Relaxed structures from a DFT study of the gas-phase oxidative addition MoHCp(CO)2 + SiH4 → MoH2(SiH3)Cp(CO)2

They can include metastable forms and fragments. Learned potentials proposed many of the starting structures.

A free molecule (7 C, 10 H, 1 Mo, 2 O and 1 Si atoms, singlet), relaxed in ωB97X-D3(BJ):
21
pbc="F F F"
Mo 0.131 -0.12 0.034
C -1.989 0.631 -0.641
H -2.175 1.067 -1.621
C -2.053 -0.756 -0.315
H -2.323 -1.558 -1
C -1.746 -0.902 1.076
H -1.767 -1.829 1.646
C -1.479 0.405 1.593
H -1.232 0.648 2.626
C -1.636 1.345 0.533
H -1.504 2.423 0.609
C 1.442 -0.526 1.483
O 2.178 -0.758 2.328
C 0.782 -1.86 -0.694
O 1.134 -2.866 -1.111
H 0.504 0.281 -1.589
H 1.025 1.338 0.136
Si 2.283 0.656 -1.092
H 2.8 -0.372 -2.043
H 2.24 1.93 -1.861
H 3.385 0.823 -0.098
